DFT results

According to r²SCAN, Co13Pt3 (Pmm2, no. 25) has a cell volume per atom of 11.7 Å3/atom.